{"formula": "HfZrCu2SnSiP2", "sg": "P-4m2, tetragonal", "case": "2 + 2 superlattice", "xc": "PET-MAD-S 1.6 (machine-learned potential)", "B0 [GPa]": 128}
{"formula": "TaTiW2", "sg": "P4/mmm", "case": "1 + 1 superlattice", "xc": "PET-MAD-S 1.6 (machine-learned potential)", "B0 [GPa]": 199}
{"formula": "CoIr2PdSi2Ge2", "sg": "P1, triclinic", "case": "2 + 2 superlattice", "xc": "SevenNet-l3i5 (machine-learned potential)", "B0 [GPa]": 167}
{"formula": "FeRuSi4", "sg": "Pmma, orthorhombic", "case": "2 + 2 superlattice", "xc": "PET-OMat-S (machine-learned potential)", "B0 [GPa]": 170}
{"formula": "Fe6SiGe", "sg": "Pm-3, cubic", "case": "1 + 1 superlattice", "xc": "LDA", "B0 [GPa]": 216}
{"formula": "Ta8CuAuGa2", "sg": "P422", "case": "1 + 1 superlattice", "xc": "MACE-MPA-0 (machine-learned potential)", "B0 [GPa]": 212}
{"formula": "Ti4CrWAl2Ga2", "sg": "Pm, monoclinic", "case": "4 + 4 superlattice", "xc": "PET-OMat-S (machine-learned potential)", "B0 [GPa]": 114}
{"formula": "alpha-W", "experiment": "bulk modulus 300 GPa (bcc, single crystal, 298 K, derived from measured single-crystal elastic constants)", "xc": "WC", "B0 [GPa]": 334}
{"formula": "YScN2", "sg": "P4/nmm", "case": "2 + 2 superlattice", "xc": "PET-OMat-S (machine-learned potential)", "B0 [GPa]": 167}
{"formula": "rock-salt InAs", "sg": "Fm-3m, cubic", "experiment": "bulk modulus 40.6 GPa (rock-salt, high-pressure phase, extrapolated to zero pressure, EDXD)", "xc": "MACE-MPA-0 (machine-learned potential)", "B0 [GPa]": 63}
{"formula": "MgZrCo2Ni2", "sg": "Imm2, orthorhombic", "case": "1 + 1 superlattice", "xc": "r2SCAN", "remark": "doubtful", "B0 [GPa]": 149}
{"formula": "KRbCu2C4", "sg": "P4/mmm, tetragonal", "case": "1 + 1 superlattice", "xc": "PET-MAD-S 1.6+D3(BJ) (machine-learned potential)", "B0 [GPa]": 34}